[TASK] an O vacancy near the interface of SiO2 on relaxed Si0.25Ge0.75(001), 1.6 Å into the amorphous SiO2 from interface 2, at a site bonded to 2 Si (remark: one site in one model; one charge is only metastable; the same calculation in HSE06 missed its lab check): transition level above valence band of Si0.25Ge0.75 (+2/+1) = -0.38 eV, transition level above valence band of Si0.25Ge0.75 (+2/0) = -1.61 eV, transition level above valence band of Si0.25Ge0.75 (+1/0) = -2.84 eV